Simulation summary

| compound | space group | system | functional | remark | result |
|---|---|---|---|---|---|
| trigonal Ta3TiVN5 | P3m1 | - | HISS | - | density of states within about 0.2 eV of the Fermi level 0.194 states/eV per atom |
| orthorhombic Ru2RhAl3 | Cmmm | - | HISS | - | density of states within about 0.2 eV of the Fermi level 0.235 states/eV per atom |
| TiNi4Ga | F-43m | on the lattice of ZrNi4Ga | DFT (r2SCAN) | - | density of states within about 0.2 eV of the Fermi level 0.885 states/eV per atom; Drude plasma energy (mean over directions) 2.955 eV; resistivity times mean free path, ρλ (mean over directions) 14.76 10⁻¹⁶ Ω m² |
| L12 Pt3Ag | Pm-3m | +1.6% [001] uniaxial strain, lateral dimensions fixed | DFT-PBEsol | doubtful | density of states within about 0.2 eV of the Fermi level 0.936 states/eV per atom |
| YAuAg | Cmcm | - | DFT-PBEsol | - | density of states within about 0.2 eV of the Fermi level 0.576 states/eV per atom; shear modulus (Hill average) 33.47 GPa; Young's modulus (Hill average) 90.49 GPa; Drude plasma energy (mean over directions) 4.593 eV; resistivity times mean free path, ρλ (mean over directions) 13.84 10⁻¹⁶ Ω m²; Poisson's ratio (Hill average) 0.352 |
| tetragonal YHfZr2 | P4/mmm | - | DFT (r2SCAN) | - | density of states within about 0.2 eV of the Fermi level 1.599 states/eV per atom; mean Fermi velocity 3.249 10⁵ m/s; Drude plasma energy (mean over directions) 5.047 eV; Drude plasma energy (in the basal plane) 5.167 eV; Drude plasma energy (along c) 4.797 eV; resistivity times mean free path, ρλ (mean over directions) 7.797 10⁻¹⁶ Ω m² |
| rhombohedral ZnRhF6 | R-3 | under biaxial strain of +2.4% in the (0001) plane | OFR2 | - | density of states within about 0.2 eV of the Fermi level 0.720 states/eV per atom; spin polarisation near the Fermi level -93.11 %; largest spin moment on one atom 0.664 μB |
| tetragonal Ca4La4IrRu | I4/mmm | - | hybrid DFT (HSE06) | - | density of states within about 0.2 eV of the Fermi level 0.663 states/eV per atom |
| tetragonal SrNiRuGe2 | I-4m2 | under biaxial strain of -3% in the (001) plane | r2SCAN+rVV10 | - | density of states within about 0.2 eV of the Fermi level 0.305 states/eV per atom; energy relative to the unstrained cell 18.46 meV/atom; mean in-plane stress, positive in tension -5.273 GPa |
| tetragonal Zr4CuAg | P4/mmm | same cell size and shape as Zr4AuAg | DFT (r2SCAN) | - | density of states within about 0.2 eV of the Fermi level 0.628 states/eV per atom; Drude plasma energy (mean over directions) 3.031 eV; Drude plasma energy (in the basal plane) 3.184 eV; Drude plasma energy (along c) 2.698 eV; resistivity times mean free path, ρλ (mean over directions) 20.73 10⁻¹⁶ Ω m²; resistivity times mean free path, ρλ (in the basal plane) 17.89 10⁻¹⁶ Ω m² |
| rhombohedral Li2Hg2PSb | R3m | under uniaxial strain of -0.5% in the [1-100] direction | OFR2 | - | density of states within about 0.2 eV of the Fermi level 0.081 states/eV per atom |
| hexagonal WNiGa | P-62m | - | MS-B86bl | - | density of states within about 0.2 eV of the Fermi level 1.031 states/eV per atom |
| tetragonal LaCuZnGe2 | I-4m2 | - | rSCAN | - | density of states within about 0.2 eV of the Fermi level 0.370 states/eV per atom |
| CoAl4 | I4/mmm | +3.38% shear strain between [110] and [001] | MS-B86bl | - | density of states within about 0.2 eV of the Fermi level 0.402 states/eV per atom; energy relative to the unstrained cell 2.498 meV/atom; shear stress 1.614 GPa |
| tetragonal YSc2InN | P4/mmm | under uniaxial strain of -0.75% in the [110] direction | hybrid DFT (HSE06) | - | density of states within about 0.2 eV of the Fermi level 0.400 states/eV per atom; energy relative to the unstrained cell 0.764 meV/atom; uniaxial stress, positive in tension -1.742 GPa |
| TiRh5 | Cmmm | - | DFT-PBEsol | - | density of states within about 0.2 eV of the Fermi level 1.056 states/eV per atom; shear modulus (Hill average) 148.7 GPa; Young's modulus (Hill average) 376.7 GPa; Poisson's ratio (Hill average) 0.267; longitudinal speed of sound in a polycrystal 6.408 km/s; transverse speed of sound in a polycrystal 3.613 km/s |